At the r²SCAN level, the neutral point defect Ti_Cu (site 2 of 2) in tetragonal Ti₅Cu₃ (#123) (cell size N_atoms = 32) shows a D(E) averaged from about 0.4 eV below to about 0.4 eV above EF of 0.866 states/eV per atom.
At the GGA-PBEsol level, ZrV4Mo (F-43m) shows a D(E) averaged from about 0.4 eV below to about 0.4 eV above EF of 1.274 states/eV per atom.
According to mBEEF, monoclinic Nb₂Ru₇Al₅ (#10) (remark: doubtful: the average over energy may be far from the value at the Fermi level itself, and can even change the other way) has a D(E) averaged from about 0.4 eV below to about 0.4 eV above EF of 0.452 states/eV per atom.
According to r²SCAN, the neutral point defect V_Ti in tetragonal TiNi₆Zn (#123) (cell size N_atoms = 32) has a D(E) averaged from about 0.4 eV below to about 0.4 eV above EF of 0.706 states/eV per atom, a spin polarization P close to the Fermi level of -56.80 %, a M_tot per cell of 8.346 Bohr magnetons and a maximum local spin moment of 0.514 Bohr magnetons.
According to HSE, the point defect Nb_Ti in cubic TiMoMn₄ (#216) (substituted fraction x = 1/4) has a D(E) averaged from about 0.4 eV below to about 0.4 eV above EF of 0.774 states/eV per atom.
According to HSEsol, Cd substituting for Pd in Ti3Pd (Pm-3n) (1 in 8) has a D(E) averaged from about 0.4 eV below to about 0.4 eV above EF of 0.800 states/eV per atom.
At the GGA-PBEsol level, a neutral W vacancy (site 4 of 4) in VW4CN4 (P3m1) (40-atom cell) shows a D(E) averaged from about 0.4 eV below to about 0.4 eV above EF of 0.339 states/eV per atom.
According to r²SCAN, tetragonal ScZn₂Ga (#123) has a D(E) averaged from about 0.4 eV below to about 0.4 eV above EF of 0.504 states/eV per atom.
According to HSE, Re substituting for Sn in L12 Pt3Sn (Pm-3m) (1 in 8) has a D(E) averaged from about 0.4 eV below to about 0.4 eV above EF of 0.270 states/eV per atom, a spin polarization P close to the Fermi level of 11.29 % and a maximum local spin moment of 1.877 Bohr magnetons.
At the rVV10 level, the neutral point defect V_S in monoclinic HfTiS₂Se₂ (#12) (cell size N_atoms = 36) shows a D(E) averaged from about 0.4 eV below to about 0.4 eV above EF of 0.463 states/eV per atom.
At the GGA-PBEsol level, the neutral point defect Co_Ga (8-fold site) in orthorhombic SrCo₂Ga₅ (#71) (cell size N_atoms = 32) shows a D(E) averaged from about 0.4 eV below to about 0.4 eV above EF of 0.677 states/eV per atom, a spin polarization P close to the Fermi level of -11.05 %, a M_tot per cell of 2.428 Bohr magnetons and a maximum local spin moment of 1.381 Bohr magnetons.
At the r2SCAN+SOC level, tetragonal Mg₃ZrIr₄ (#123) shows a D(E) averaged from about 0.4 eV below to about 0.4 eV above EF of 0.402 states/eV per atom.
According to r²SCAN, tetragonal PdIn₆ (#123) has a D(E) averaged from about 0.4 eV below to about 0.4 eV above EF of 0.429 states/eV per atom.
According to HSE, the point defect P_C in Zr₃AlC₂ MAX phase (#194) (substituted fraction x = 1/12) has a D(E) averaged from about 0.4 eV below to about 0.4 eV above EF of 0.224 states/eV per atom.
At the GGA-PBEsol level, Bi substituting for Nb in Cs2NbBr2I4 (I4/mmm) (1 in 4) shows a D(E) averaged from about 0.4 eV below to about 0.4 eV above EF of 0.595 states/eV per atom.
According to r2SCAN+SOC, La substituting for Ba in Ba2SrGa (P4/mmm) (1 in 16) has a D(E) averaged from about 0.4 eV below to about 0.4 eV above EF of 0.971 states/eV per atom.
According to r2SCAN+SOC, the point defect As_Sb in filled skutterudite SrRu₄Sb₁₂ (substituted fraction x = 1/24) has a D(E) averaged from about 0.4 eV below to about 0.4 eV above EF of 0.589 states/eV per atom.
According to HSEsol, the neutral point defect V_Pt in tetragonal BaPt₂As₂ (#139) (cell size N_atoms = 25) has a D(E) averaged from about 0.4 eV below to about 0.4 eV above EF of 0.329 states/eV per atom.
According to TM, the neutral point defect V_Ir in tetragonal Ir₂ZnAl (#123) (cell size N_atoms = 32) has a D(E) averaged from about 0.4 eV below to about 0.4 eV above EF of 0.346 states/eV per atom.
According to vdW-DF3-opt2, 2H-NbSe₂ has a D(E) averaged from about 0.4 eV below to about 0.4 eV above EF of 0.743 states/eV per atom.
According to GGA-PBEsol, O substituting for N in SrCa2ZnN (Pmmm) (1 in 6) has a D(E) averaged from about 0.4 eV below to about 0.4 eV above EF of 0.683 states/eV per atom.
According to r2SCAN+SOC, monoclinic LiMgLa₂Au₄Zn₄ (#12) has a D(E) averaged from about 0.4 eV below to about 0.4 eV above EF of 0.524 states/eV per atom.
At the HSE level, a neutral As vacancy (next to 6 In) in In2AlAs3 (P-3m1) (24-atom cell) (remark: doubtful) shows a D(E) averaged from about 0.4 eV below to about 0.4 eV above EF of 0.269 states/eV per atom.
At the optB88-vdW level, monoclinic SrPdIn₄ (#11) shows a D(E) averaged from about 0.4 eV below to about 0.4 eV above EF of 0.412 states/eV per atom.
According to r2SCAN+D3(BJ), the point defect Cl_Te (site 3 of 6) in monoclinic WMoSTe₃ (#6) (substituted fraction x = 1/12) has a D(E) averaged from about 0.4 eV below to about 0.4 eV above EF of 0.301 states/eV per atom.
At the LDA level, monoclinic V₃Mo₈ (#12) shows a D(E) averaged from about 0.4 eV below to about 0.4 eV above EF of 0.585 states/eV per atom.
According to HSE, monoclinic AgCu₇ (#10) has a D(E) averaged from about 0.4 eV below to about 0.4 eV above EF of 0.220 states/eV per atom.
At the SOGGA11 level, tetragonal Y₂Cu₇Al (#115) shows a D(E) averaged from about 0.4 eV below to about 0.4 eV above EF of 0.527 states/eV per atom.
At the r2SCAN+SOC level, In substituting for Ge in Pt4GeSi (P4/mmm) (1 in 4) shows a D(E) averaged from about 0.4 eV below to about 0.4 eV above EF of 0.285 states/eV per atom.
According to HSE, a neutral N vacancy (site 4 of 7) in Hf2Zr4TiN7 (Cm) (42-atom cell) has a D(E) averaged from about 0.4 eV below to about 0.4 eV above EF of 0.297 states/eV per atom.
According to r2SCAN+rVV10, the point defect Pb_In (next to 8 In and 4 Y) in tetragonal YScIn₆ (#123) (substituted fraction x = 1/24) has a D(E) averaged from about 0.4 eV below to about 0.4 eV above EF of 0.398 states/eV per atom.
At the r²SCAN level, the neutral point defect Zn_Nb (site 2 of 5) in tetragonal Nb₁₄WZn (#123) (cell size N_atoms = 32) shows a D(E) averaged from about 0.4 eV below to about 0.4 eV above EF of 0.967 states/eV per atom.